First-principles data

* indium zinc oxide (amorphous, 5 In per 1 Zn), In atom (bonded to 6 O; 3.07 Å from the defect) at interstitial H (charge +1; as a hydroxyl; nearest metals Zn at 2.5 Å, In at 2.6 Å, In at 2.7 Å, In at 2.9 Å and In at 3.1 Å): HSE06 on r2SCAN geometries (remark: such values missed their lab check, which had only other elements; a learned potential made the glass) ¹¹⁵In nuclear quadrupole coupling constant (C_Q) 159 MHz
* indium gallium oxide (amorphous, 1 In per 2 Ga), In atom (bonded to 6 O; to 5 O without the defect; 2.96 Å from the defect) at interstitial H (charge -1; as a hydroxyl; nearest metals Ga at 2.3 Å, Ga at 2.5 Å, Ga at 2.5 Å, Ga at 2.6 Å and In at 3.0 Å): DFT-r2SCAN (remark: such values missed their lab check, which had only other elements; a learned potential made the glass; metals trap two of the electrons, and in HSE06 such forms are almost never as stable as charge +1; includes a lasting rearrangement of the glass) ¹¹⁵In nuclear quadrupole coupling constant (C_Q) -309 MHz, quadrupole asymmetry parameter η 0.51
* amorphous In2O3, In atom (bonded to 5 O; 3.41 Å from the defect) at interstitial H (charge +1; as a hydroxyl; nearest metals In at 2.6 Å, In at 2.6 Å, In at 2.6 Å, In at 2.7 Å and In at 2.8 Å): HSE06 on r2SCAN geometries (remark: such values missed their lab check, which had only other elements; a learned potential made the glass) ¹¹⁵In nuclear quadrupole coupling constant (C_Q) 96 MHz
* indium gallium oxide (amorphous, 3 In per 1 Ga), In atom (with a share of the trapped electrons; neighbours O at 2.03, 2.15, 2.21, 2.34 and 2.48 Å; nearest metal In at 2.91 Å; 2.78 Å from the defect) at interstitial H (charge -1; as a hydroxyl; nearest metals In at 2.4 Å, In at 2.6 Å, In at 2.8 Å, In at 2.8 Å and In at 3.5 Å): LAK on r2SCAN geometries (remark: such values missed their lab check, which had only other elements; a learned potential made the glass; it may ionize in a larger cell; metals trap two of the electrons, and in HSE06 such forms are almost never as stable as charge +1; includes a lasting rearrangement of the glass) ¹¹⁵In nuclear quadrupole coupling constant (C_Q) -191 MHz, quadrupole asymmetry parameter η 0.02